{"formula": "3C-SiC (space group F-43m) with 0.926% of the C atoms replaced by N (4.5×10²⁰ cm⁻³)", "case": "periodic array of neutral dopants, at the undoped r2SCAN lattice", "xc": "r²SCAN", "remark": "the same calculation in HSE06 missed its lab check", "spin–orbit coupling (SOC) correction to the optical mass for rigid-band filling of the pure host to the same electron density [%]": 0.0}
{"formula": "CH₃CCCCH₂(ads) on CoSi₂(110) with Co/Si termination", "xc": "rev-vdW-DF2", "minimum bond length from adsorbed-species carbon to surface silicon [Å]": 1.86, "minimum bond length from adsorbed-species carbon to surface cobalt [Å]": 2.07, "r_max(C–C), adsorbate-internal bonds [Å]": 1.51}
{"formula": "tetragonal P42/nmc phase of HfO₂ with Gd (12.5% of cation sites) and Ge (6.25% of cation sites), charge-balanced by vacancies on 3.12% of the O sublattice", "case": "stress-free, one quasi-random Hf26Gd4Ge2O62 cell", "xc": "LDA", "remark": "not checked against measurements; the tetragonal cell is distorted, and is tetragonal only on average", "pseudocubic short-axis length [Å]": 5.037, "intermediate edge length of the pseudocubic cell [Å]": 5.075, "long-axis lattice parameter of the pseudocubic cell [Å]": 5.078}
{"formula": "a-In₂O₃", "case": "O atom (bonded to 4 In; to 3 In without the defect; 2.99 Å from the defect) at interstitial H (charge -1; as a hydroxyl; nearest metals In at 2.6 Å, In at 2.7 Å, In at 2.7 Å, In at 3.2 Å and In at 3.2 Å)", "xc": "r²SCAN", "remark": "not checked against measurements; a learned potential made the glass; it may ionize in a larger cell; metals trap two of the electrons, and in HSE06 such forms are almost never as stable as charge +1; includes a lasting rearrangement of the glass; without the cell's charged background, about 0.2 eV higher per unit of positive charge; with the core hole its sign may differ", "initial-state contribution to the O 1s binding energy shift from the average over O atoms in the defect-free film [eV]": -0.01, "defect-induced initial-state shift in the O 1s binding energy of the same atom [eV]": 0.14}
{"formula": "ClF₃ on H-terminated Si(111), all top-layer Si dangling bonds capped by H", "case": "coverage 0.87 per nm², intact", "xc": "ωB97M-V//r²SCAN+rVV10", "remark": "not checked against measurements; at best metastable, as a reacted form is lower in r2SCAN+rVV10", "binding energy to the surface (negative if bound) [eV]": -0.03}
{"formula": "monoclinic HfO2", "sg": "P21/c", "case": "Se on O's site, on the 4e site with 3 Hf + 1 O neighbours at a mean 2.19 Å", "xc": "DD-RSH-CAM", "remark": "a further charge may be stable", "q_max (stable charge states) [e]": 6, "lowest stable charge state [e]": -2}
{"formula": "In-Ga-Zn oxide (amorphous, 5:1:3 metal atomic ratio)", "case": "O atom (bonded to 4 In at 2.16 to 2.23 Å), defect-free, quenched sample 2", "xc": "r²SCAN with semicore states", "remark": "such values missed their lab check; a learned potential made the glass", "C_Q(¹⁷O) [MHz]": 2.42}
{"formula": "ZrO₂, tetragonal, S.G. P42/nmc, cation sites 6.25% Sc and 6.25% Nb", "case": "stress-free, one quasi-random Zr28Sc2Nb2O64 cell", "xc": "r²SCAN", "remark": "the same calculation in r2SCAN+rVV10 missed its lab check", "⟨ε^S⟩, static relative permittivity": 59.7, "lowest principal static dielectric constant at constant strain": 18.5, "intermediate principal low-frequency dielectric constant at constant strain, ionic plus electronic": 79.1, "maximum principal value of the clamped static dielectric tensor (constant strain)": 81.4}
{"formula": "aqueous cleavage of the Sn-O bond of Sn(OH)3-OZn(OH)(H2O)2 (a cluster model of an oxide of In, Ga, Zn or Sn, such as IGZO or ITO) by acid hydrolysis with H3O⁺", "case": "3 further explicit waters, etchant at 1 mol/L, hydrolysis", "xc": "r²SCAN-D4/SMD//B3LYP-D4", "remark": "this method missed its lab check; the metal has fewer neighbors than in many solids, so may react far more easily than its film; the metal may hold too few waters; ωB97M-V's barriers on metals are below measured ones; forms with a further bridge, which can be much lower, were left out", "ΔG‡(25 °C, largest rise from reactants or any earlier minimum) [kJ/mol]": 76.1, "per-bond log10 TST rate (rate in s⁻¹) for 1 M etchant at T = 25 °C": -0.5}
{"formula": "splitting of Nb(CH₃)₃* into Nb(CH₃)₂* and CH₃* on the NbSi₂(101̄2) surface with silicon as the outermost layer", "xc": "optB88-vdW//rev-vdW-DF2", "remark": "the same calculation in rev-vdW-DF2 missed its lab check; the surface itself rearranges; an earlier saddle may be higher; only an estimate, as no saddle converged", "activation energy (E_a) relative to the adsorbed reactant state [eV]": 0.26}
{"formula": "interstitial hydrogen in amorphous indium gallium zinc oxide (In:Ga:Zn = 1:4:1)", "case": "charge +1, as a hydroxyl whose O is bonded to Ga at 1.87 Å, Ga at 1.98 Å, with the next O 2.33 Å from H", "xc": "r²SCAN", "remark": "a learned potential made the glass; this method's wavenumbers just missed their lab check", "O-H stretching frequency in the harmonic approximation [cm⁻¹]": 3770, "d(O–H) [Å]": 0.964, "Q_B(H) [e]": 0.59}
{"formula": "the aqueous cleavage of the Al-O bond of Al(OH)2(H2O)-OAl(OH)2(H2O) (a cluster model of Al2O3) by H2O2 (keeping its O-O bond)", "case": "3 further explicit waters, etchant at 1 mol/L, a path on which the metal first binds the new group", "xc": "LC-ωPBE-D3(BJ)/SMD//B3LYP-D4", "remark": "this method missed its lab check; the change with temperature is unreliable; the metal has fewer neighbors than in many solids, so may react far more easily than its film; the metal may hold too few waters; ωB97M-V's barriers on metals are below measured ones; forms with a further bridge, which can be much lower, were left out", "per-bond log10 TST rate (rate in s⁻¹) for 1 M etchant at T = 80 °C": 3.0}
{"formula": "an O vacancy in amorphous In-Ga oxide (In:Ga = 3:1)", "case": "180-atom sample no. 6, Fermi level at the conduction band minimum, against ½O2", "xc": "HSE06", "remark": "a learned potential made the glass; not checked against measurements", "formation energy at the most stable site in charge state +2 [eV]": 1.48, "formation energy at the most stable site in charge state 0 [eV]": 2.18}
{"formula": "amorphous InGaZnO4 of low density (5.24 g/cm³)", "case": "O atom (bonded to 1 In and 2 Ga; 2.83 Å from the defect) at an O vacancy holding two H (charge 0; as two H on metals; the missing O was bonded to 2 Ga and 1 Zn; nearest metals Zn at 1.7 Å, Ga at 2.0 Å, Ga at 2.7 Å, Zn at 2.8 Å and Zn at 3.5 Å)", "xc": "HSE06 on r²SCAN geometries", "remark": "such values missed their lab check; a learned potential made the glass; includes a lasting rearrangement of the glass", "C_Q(¹⁷O) [MHz]": 5.13}
{"formula": "2H-WS₂", "case": "cobalt in an interstitial position", "xc": "HSE06", "remark": "a lower state may be missing; this method missed its lab check", "q_max (stable charge states) [e]": 1, "lowest stable charge state [e]": -1}
{"formula": "gaseous cyclo[C(C(CH3)2)CHCHC(CH2)CHCH]", "xc": "PBE0-D3(BJ)", "total dipole moment [D]": 1.60, "orbital energy of the HOMO, ε_HOMO [eV]": -5.47, "theoretical ε_LUMO − ε_HOMO [eV]": 3.90, "zero-point correction [kJ/mol]": 495.4, "absolute entropy at 298 K and standard pressure [J/(mol K)]": 396}
{"formula": "C", "sg": "Fd-3m", "case": "B on C's site", "xc": "r²SCAN with HSE06 band edges", "remark": "may be too deep; the host's gap may be too narrow; only probably shallow; this method missed its lab check", "(−/0) CTL above the VBM [eV]": 0.28, "(−/0) CTL below the CBM [eV]": 5.02, "experiment": "C (diamond, Fd-3m): defect level above the valence band = 370 meV (for B, acceptor), defect level above the valence band = 360 meV (for B, acceptor, 1s ground state)"}
{"formula": "amorphous SiO₂ (4.1 OH per nm²) with Mo(NtBu)2(NMe2)2 chemisorbed at a surface O-H site as O-Mo(NtBu)2(NMe2)* after loss of one dimethylamine molecule", "case": "reaction Mo(NtBu)2(NMe2)* + H2 → MoH(NtBu)(NHtBu)(NMe2)*, 1.45 nm² cell, gas at 10 Pa", "xc": "transition-state theory on ωB97M-V//r²SCAN+rVV10", "remark": "not checked against measurements; one patch of a glass that a learned potential made; the slab has a lower form; with estimated vibrations", "log10 of the rate constant from the adsorbed state in s⁻¹ at 250 °C": -5.8}
{"formula": "tetragonal ZrO₂", "sg": "P4₂/nmc, no. 137", "case": "ruthenium at the zirconium position", "xc": "r²SCAN with HSE06 band edges", "remark": "such peaks were too low in GaN", "emission maximum assuming radiative electron capture by a center of charge +1 [eV]": 2.24}
{"formula": "aq. reaction producing GeH₄ + Ge(OH)₃(GeH₃) from H₂O + Ge(OH)₂(GeH₃)₂", "case": "undissociated molecules at 1 mol/L in pure water, no explicit solvent", "xc": "DLPNO-CCSD(T)/CBS//B3LYP-D4 plus ωB97M-V/SMD solvation", "remark": "checked against only a few measurements", "Gibbs free energy of reaction at 25 °C [kJ/mol]": -22.3}
{"formula": "bare Mo(100) following nitrogen adsorption, 2.5 × 10¹⁴ cm⁻² N added", "case": "reaction N(g) → N(surface), 0.79 nm² cell", "xc": "r²SCAN+rVV10", "remark": "this method missed its lab check; r2SCAN+rVV10's magnetism here may be an artefact", "mean differential reaction energy over the range from zero to this coverage [eV]": -7.44}
{"formula": "Be-doped tetragonal (P42/nmc) ZrO₂ with Be on 3.12% of cation sites and compensating vacancies on 1.56% of O sites", "case": "clamped to the polar phase's (111) plane at +2% biaxial strain, in its own lowest orientation, one quasi-random Zr31BeO63 cell", "xc": "LDA", "remark": "the same calculation in r2SCAN+rVV10 missed its lab check; the tetragonal cell is distorted, and is tetragonal only on average", "⟨ε^S⟩, static relative permittivity": 32.3, "static ε^S_33 in the film frame, fourfold axis at ~55° to the film normal": 25.3, "lowest principal static dielectric constant at constant strain": 20.9, "intermediate principal low-frequency dielectric constant at constant strain, ionic plus electronic": 30.3, "maximum principal value of the clamped static dielectric tensor (constant strain)": 45.8}
{"formula": "the gas-phase reaction Ru(acac)3 → Ru(acac)2(CH3) + CH3C(O)CHCO", "case": "acac: acetylacetonate", "xc": "ωB97M-V//PBE0-D3(BJ)", "remark": "not checked against measurements", "reaction enthalpy Δ_rH at T = 298 K [kJ/mol]": 238.2}
{"formula": "antipolar Pbca phase of HfO₂ with Sc and Ta substituted on 6.25% and 6.25% of the cation sites, respectively", "case": "stress-free, one quasi-random Hf28Sc2Ta2O64 cell", "xc": "r²SCAN", "remark": "not checked against measurements", "energy relative to the polar orthorhombic Pca2_1 phase [meV per formula unit]": -14.2}
{"formula": "Ce-doped o-HfO₂ (Pca2₁) at 6.25% of the cation sites, with the dopants layered in successive adjacent cation planes perpendicular to b", "case": "stress-free, Hf30Ce2O64 cell", "xc": "r²SCAN+rVV10", "a-axis length [Å]": 5.252, "lattice constant b [Å]": 5.047, "cell length c [Å]": 5.070}
{"formula": "elementary step SiI₂* + * → SiI* + I* on tetragonal MoSi₂(112) with Si termination", "xc": "harmonic transition-state theory on RPBE//rev-vdW-DF2", "remark": "a pose with a barely broken bond is lower", "decadic logarithm of the forward rate coefficient in s⁻¹ at 200 °C": 11.6, "decadic logarithm of the forward rate coefficient in s⁻¹ at 300 °C": 11.7, "decadic logarithm of the forward rate coefficient in s⁻¹ at 400 °C": 11.8}
{"formula": "P6₃mc phase of ZnO with 2.08% of its zinc atoms replaced by molybdenum (8.8×10²⁰ cm⁻³)", "case": "periodic array of neutral dopants, at the undoped r2SCAN lattice, no spin-orbit coupling", "xc": "TASK on r²SCAN geometries", "remark": "not checked against measurements", "shift of the valence band maximum on doping, referenced to the host atomic cores [eV]": -0.017, "Bloch spectral weight of the VB edge [%]": 85, "proportion of the VBM wavefunction residing on Mo [%]": 0.2, "difference in valence band edge energy between spin channels (minority minus majority) [eV]": 0.005, "change in CBM energy due to doping, with the host atom cores as reference [eV]": -0.088, "spectral weight retained by the conduction band edge [%]": 98}
{"formula": "ζ-Nb₂O₅", "case": "molybdenum at the niobium position, with the pure elements as reservoirs", "xc": "rev-vdW-DF2 with HSE06 band edges", "remark": "not checked against measurements", "defect formation energy at mid-gap [eV]": 1.95, "favored charge state for the Fermi level at the gap center [e]": 1}
{"formula": "reaction Ti(CH3CH(CH3)O)3N* → Ti(CH3CH(CH3)O)3* + N* on N/Ti-terminated TiN(100)", "xc": "optB88-vdW//rev-vdW-DF2", "remark": "the same calculation in rev-vdW-DF2 missed its lab check; the saddle has no imaginary mode on a rigid slab", "activation energy (E_a) relative to the adsorbed reactant state [eV]": 2.53}
{"formula": "gaseous MgEt(NH2)⁻", "case": "doublet, anion of: amido(ethyl)magnesium", "xc": "ωB97X-D3(BJ)", "magnesium–carbon distance (centre to ligand) [Å]": 2.156, "R_Mg–N [Å]": 1.956, "C-Mg-N bond angle [°]": 121}
{"formula": "amorphous In-Ga-Zn oxide (In:Ga:Zn = 1:1:2)", "case": "Zn atom (bonded to 4 O at 1.94 to 2.02 Å), defect-free, quenched sample 3", "xc": "r²SCAN", "remark": "such values missed their lab check; a learned potential made the glass", "⁶⁷Zn NMR quadrupolar coupling parameter C_Q [MHz]": -5.7, "quadrupole asymmetry parameter η": 0.29}
{"formula": "amorphous Si₃N₄ with surface densities of 4.3 NH₂ and 4.3 NH per nm²", "case": "reaction NH2* + aniline → NHPh* + NH3, 1.16 nm² cell, gas at 10 Pa", "xc": "transition-state theory on optB88-vdW//r²SCAN+rVV10", "remark": "r2SCAN+rVV10 missed its lab check on sticking probabilities; its edge-sharing tetrahedra may be unusually reactive; one patch of a glass that a learned potential made; the adsorbed and transition states count from slightly different forms of the surface; the slab has a lower form; with estimated vibrations", "Arrhenius activation energy at 250 °C, relative to the adsorbed state [eV]": 1.72, "log10 of the rate constant from the adsorbed state in s⁻¹ at 250 °C": -5.0}